Computed values

4H-SiC, phosphorus replacing silicon complexed with scandium replacing silicon (P_Si–Sc_Si), 4H polytype, charge +1, spin 1/2, on the quasi-cubic site of Si and the quasi-cubic site of Si, about C1 symmetry, nucleus: Sc with 5 C at 2.09 to 2.93 Å, part of the defect, 2.15 Å from the atom with the most spin by HSE (remark: transition-metal guests' couplings missed their lab check; rough, as it's sensitive to the k-mesh) -> principal ⁴⁵Sc hyperfine value (smallest in size) 0.79 MHz, principal ⁴⁵Sc hyperfine value (middle in size) -7.69 MHz, principal ⁴⁵Sc hyperfine value (largest in size) 92.5 MHz, core-polarization part of the isotropic ⁴⁵Sc hyperfine coupling -16.3 MHz
baddeleyite (ZrO₂), scandium replacing zirconium complexed with an oxygen-site vacancy (Sc_Zr–V_O), charge 0, spin 1/2, on the O site with 3 Zr at a mean 2.09 Å, about C1 symmetry, nucleus: Sc with 6 O at 2.06 to 2.22 Å, part of the defect, 4.16 Å from the atom with the most spin by HSE (remark: transition-metal guests' couplings missed their lab check) -> principal ⁴⁵Sc hyperfine value (smallest in size) 24.6 MHz, principal ⁴⁵Sc hyperfine value (middle in size) 29.2 MHz, principal ⁴⁵Sc hyperfine value (largest in size) 47.1 MHz, core-polarization part of the isotropic ⁴⁵Sc hyperfine coupling -7.55 MHz
ordered Hf₀.₅Zr₀.₅O₂ [No. 7], scandium replacing hafnium complexed with scandium replacing hafnium (Sc_Hf–Sc_Hf), polar orthorhombic phase, Hf and Zr in alternate (001) planes, charge -1, spin 1/2, about C1 symmetry, nucleus: Sc with 7 O at 2.06 to 2.30 Å, part of the defect, 2.25 Å from the atom with the most spin by HSE (remark: transition-metal guests' couplings missed their lab check; this charge is never the stable one) -> principal ⁴⁵Sc hyperfine value (smallest in size) -10.3 MHz, principal ⁴⁵Sc hyperfine value (middle in size) -11.4 MHz, principal ⁴⁵Sc hyperfine value (largest in size) -11.9 MHz, core-polarization part of the isotropic ⁴⁵Sc hyperfine coupling 1.35 MHz
baddeleyite-type HfO₂, sulfur replacing oxygen complexed with scandium replacing hafnium (S_O–Sc_Hf), charge 0, spin 1/2, on the O site with 3 Hf at a mean 2.08 Å, about C1 symmetry, nucleus: Sc with 6 O at 2.06 to 2.39 Å and 1 S at 2.41 Å, part of the defect, 2.41 Å from the atom with the most spin by HSE (remark: transition-metal guests' couplings missed their lab check; this charge is never the stable one) -> principal ⁴⁵Sc hyperfine value (smallest in size) 6.06 MHz, principal ⁴⁵Sc hyperfine value (middle in size) 6.78 MHz, principal ⁴⁵Sc hyperfine value (largest in size) 20.9 MHz, core-polarization part of the isotropic ⁴⁵Sc hyperfine coupling -1.80 MHz